Calculated properties

1. V6Mo (space group R-3): MACE-MPA-0 (machine-learned potential) formation energy from the elements 0.0 eV atom⁻¹
2. ordered Sr<sub>0.25</sub>Ca<sub>0.75</sub>S (space group Cmmm, #65): BEEF-vdW formation energy from the elements -2.3 eV atom⁻¹
3. Sr4MgCdP2As2 (space group Pm): DFT-PBEsol formation energy from the elements -0.9 eV atom⁻¹
4. NbErSi (space group P4/nmm, #129): PET-OMat-S (machine-learned potential) formation energy from the elements -0.6 eV atom⁻¹
5. W<sub>3</sub>TiTa (space group I4mm, #107): DFT-PBEsol formation energy from the elements -0.1 eV atom⁻¹
6. Cd<sub>2</sub>ZnAl<sub>3</sub>La<sub>6</sub> (space group Cmmm, #65): DFT-PBEsol formation energy from the elements -0.3 eV atom⁻¹
7. MoWPbSrO<sub>8</sub> (space group I-4, #82): DFT-PBEsol formation energy from the elements -2.3 eV atom⁻¹
8. HfTiTaN3 (space group I4mm): MACE-MPA-0 (machine-learned potential) formation energy from the elements -1.5 eV atom⁻¹
9. RuMoNb<sub>2</sub> (space group P4/mmm, #123): DFT-HSE06 (remark: doubtful: it includes the strain energy of another functional's geometry) formation energy from the elements -0.4 eV atom⁻¹
10. ZnPt<sub>2</sub>Rh (space group I-4m2, #119): DFT-PBEsol formation energy from the elements -0.2 eV atom⁻¹
11. InNb<sub>4</sub>C<sub>2</sub>Se (space group P-6m2, #187): DFT (LDA) (remark: doubtful: it includes the strain energy of another functional's geometry) formation energy from the elements -0.6 eV atom⁻¹
12. LiSnBr3 (space group P21/m): r2SCAN+rVV10 formation energy from the elements -1.3 eV atom⁻¹
13. AgAs (space group P-3m1, #164): DFT-PBEsol formation energy from the elements 0.2 eV atom⁻¹
14. MgCaSeS (space group Amm2, #38): DFT-HSE06 formation energy from the elements -1.8 eV atom⁻¹
15. GaCuTa<sub>4</sub> (space group I422, #97): DFT-PBEsol formation energy from the elements -0.1 eV atom⁻¹
16. Cu2MgGeSe4 (space group I-4): DFT-PBEsol formation energy from the elements -0.5 eV atom⁻¹
17. Ba3SrZn2As2Sb2 (space group Pm): PET-OMat-S (machine-learned potential) formation energy from the elements -0.9 eV atom⁻¹
18. ZrTi4HfN6 (space group P3m1): DFT-r2SCAN formation energy from the elements -1.9 eV atom⁻¹
19. Ni2In-type SnMg<sub>2</sub>: r2SCAN+rVV10 formation energy from the elements 0.0 eV atom⁻¹; vs lab value: SnMg2 (fluorite structure, Fm-3m): formation enthalpy -74 kJ/mol (relative to gray tin)
20. V<sub>2</sub>Ti (space group Cmmm, #65): PET-OMat-S (machine-learned potential) formation energy from the elements 0.1 eV atom⁻¹
21. TiHf<sub>2</sub>Se<sub>4</sub>Te<sub>2</sub> (space group C2/m, #12): rVV10 formation energy from the elements -1.0 eV atom⁻¹
22. ordered AgBr<sub>0.75</sub>I<sub>0.25</sub> (space group Pm-3m, #221): DFT-r2SCAN formation energy from the elements -0.5 eV atom⁻¹
23. Ru6ZnSi (space group P4/mmm): DFT-r2SCAN formation energy from the elements 0.0 eV atom⁻¹
24. Li4TiS4 (space group I-42m): PBEsol+SOC formation energy from the elements -1.3 eV atom⁻¹
25. RbCa2Cl5 (space group Immm): DFT (LDA) (remark: doubtful: it includes the strain energy of another functional's geometry) formation energy from the elements -2.5 eV atom⁻¹
26. HfZrTi2N4 (space group Pmm2): optB86b-vdW formation energy from the elements -1.9 eV atom⁻¹
27. Sc<sub>4</sub>Sr<sub>3</sub>O<sub>9</sub> (space group R-3, #148): DFT-PBEsol formation energy from the elements -3.3 eV atom⁻¹
28. Nb4Ru (space group I4/m): r2SCAN+SOC (remark: doubtful: it includes the strain energy of another functional's geometry) formation energy from the elements -0.2 eV atom⁻¹
29. HfTa3Si2 (space group Fmm2): DFT (LDA) (remark: doubtful: it includes the strain energy of another functional's geometry) formation energy from the elements -0.6 eV atom⁻¹
30. RhMo<sub>2</sub>Ti<sub>3</sub> (space group P4/mmm, #123): PET-OMat-S (machine-learned potential) formation energy from the elements -0.3 eV atom⁻¹
31. ZrTiTe4Br4 (space group C2): r2SCAN+rVV10 formation energy from the elements -1.1 eV atom⁻¹
32. ZrV3Ru4 (space group Im-3m): AM05 (remark: doubtful: it includes the strain energy of another functional's geometry) formation energy from the elements -0.2 eV atom⁻¹